Compound; Symmetry; Method; Result
CuCo2W; I4/mmm; PBEsol+SOC; near-Fermi-level density of states (DOS, window half-width ≈ 0.2 eV) 0.568 states/eV per atom
Mo6W; R-3m; DFT-PBEsol; "near-Fermi-level density of states (DOS, window half-width ≈ 0.2 eV) 0.596 states/eV per atom; Voigt–Reuss–Hill shear modulus 126.7 GPa; aggregate Young's modulus Y (VRH) 331.3 GPa; single-crystal elastic constant C11 449.2 GPa; single-crystal elastic constant C12 198.5 GPa; single-crystal elastic constant C13 212.2 GPa"